{"formula": "CdGaSbTe", "sg": "#31", "xc": "r2SCAN", "net magnetization [μB/atom]": 0.00}
{"formula": "CrNb4Si3", "sg": "#140", "xc": "PBEsol", "net magnetization [μB/atom]": 0.00}
{"formula": "Bi3LaTe6", "sg": "#11", "xc": "r2SCAN+rVV10", "net magnetization [μB/atom]": 0.00}
{"formula": "AgRhTm4", "sg": "#216", "xc": "r2SCAN", "remark": "4f moments left out", "net magnetization [μB/atom]": 0.00}
{"formula": "IrLa5Se4", "sg": "#87", "xc": "r2SCAN", "net magnetization [μB/atom]": 0.00}
{"formula": "LaTi2O5", "sg": "Pmmn", "xc": "r2SCAN", "net magnetization [μB/atom]": 0.00}
{"formula": "2H-MoSe2", "sg": "P63/mmc", "xc": "r2SCAN+rVV10", "net magnetization [μB/atom]": 0.00}
{"formula": "Ca4Se3", "sg": "R-3m", "xc": "r2SCAN+rVV10", "net magnetization [μB/atom]": 0.00}
{"formula": "P2SeY3", "sg": "#164", "xc": "r2SCAN", "net magnetization [μB/atom]": 0.00}
{"formula": "NbSeTa", "sg": "#129", "xc": "r2SCAN+rVV10", "net magnetization [μB/atom]": 0.00}
{"formula": "Nb3MoS8", "sg": "Pm", "xc": "optB86b-vdW", "net magnetization [μB/atom]": 0.00}
{"formula": "ordered HgSe0.5S0.5", "sg": "#115", "xc": "LDA", "net magnetization [μB/atom]": 0.00}
{"formula": "Mg2HfN2", "sg": "P-3m1", "xc": "r2SCAN+rVV10", "net magnetization [μB/atom]": 0.00}
{"formula": "Ag2Ti3", "sg": "#139", "xc": "r2SCAN", "net magnetization [μB/atom]": 0.09}
{"formula": "Ni3As2", "sg": "Ibam", "xc": "r2SCAN", "net magnetization [μB/atom]": 0.00}
{"formula": "B4MgTa", "sg": "#191", "xc": "r2SCAN", "net magnetization [μB/atom]": 0.00}
{"formula": "Ta3NbV4O20", "sg": "Pm", "xc": "r2SCAN+rVV10", "net magnetization [μB/atom]": 0.00}
{"formula": "laitakarite (Bi4SSe2)", "xc": "r2SCAN+D4", "net magnetization [μB/atom]": 0.00}
{"formula": "eta-Hf3N2", "sg": "#166", "xc": "r2SCAN", "net magnetization [μB/atom]": 0.00}
{"formula": "AsCrTi", "sg": "#189", "xc": "r2SCAN", "net magnetization [μB/atom]": 0.70}
{"formula": "AsBr2Y2", "sg": "#164", "xc": "r2SCAN", "net magnetization [μB/atom]": 0.00}
{"formula": "Cu2HgSnSeS3", "sg": "Cm", "xc": "optB86b-vdW", "net magnetization [μB/atom]": 0.00}
{"formula": "Cu2Se3SiTeZn", "sg": "#1", "xc": "r2SCANh", "net magnetization [μB/atom]": 0.00}
{"formula": "NiAs-type PtBi", "sg": "P63/mmc", "xc": "r2SCAN", "net magnetization [μB/atom]": 0.00}